At the r²SCAN level, orthorhombic Co2Si (No. 62) shows a net magnetic moment of 0.49 μB/atom.